DFT results

| formula | system | method | remark | segregation energy from a substitutional site in bulk CoSi2 (negative if bound) (most stable site) [eV] |
|---|---|---|---|---|
| S_Co at the Σ3 (112)[11̄0] STGB in fluorite-structured CoSi₂ | one solute per 1.04 nm² of boundary area | RPBE | not checked against measurements | -0.51 |